DFT results

MS-PBEl run on Ni3PdCd8 (Pm-3m), on the lattice of Ni3PdIn8 (remark: doubtful) finished: DOS within ~0.4 eV of EF = 0.460 states/eV per atom
DFT (LDA) run on Y5Zn (P4/mmm) finished: DOS within ~0.4 eV of EF = 1.252 states/eV per atom